Simulation summary

formula  space group  system  functional  remark  mean size of an atom's magnetic moment [μB]  largest size of an atom's magnetic moment [μB]
cubic nickel monoaluminide  Pm3̄m, No. 221  V randomly substituted for Al, 2.8 per 100 lattice sites, i.e. 6% of the Al sublattice, ferromagnetic initialization  PBEsol  -  0.01  0.70
cubic trinickel silicide  Pm3̄m, No. 221  Ni randomly substituted for Si, 5.8 per 100 lattice sites, i.e. 23% of the Si sublattice, ferromagnetic initialization  LDA on PBEsol geometries  -  0.08  0.35
cubic molybdenum  Im3̄m, No. 229  Mn randomly substituted for Mo, defect-to-lattice-site ratio 12.0:100, initial spin moments aligned parallel  LDA on PBEsol geometries  from only two cells  0.18  1.88
hexagonal vanadium disilicide  P6₂22, No. 180  O atoms dispersed at random in the lattice interstices, defect-to-lattice-site ratio 5.8:100, initial spin moments aligned parallel  LDA on PBEsol geometries  the interstitials may not be on their most stable site; not fully relaxed  0.00  0.05
tetragonal titanium trialuminide  I4/mmm, No. 139  chemical (antisite) disorder, D0₂₂, long-range order parameter S = 0.50 (S = 1 fully ordered, S = 0 random), ferromagnetic starting moments  LDA on PBEsol geometries  a cell changed shape, which a film might not allow; relaxed without spin  0.00  0.00
amorphous Ni54Al36N10  -  melt-quenched, begun with parallel moments  r2SCAN on PBEsol geometries  this functional tends to overestimate metals' moments; a learned potential made the glass  0.01  0.66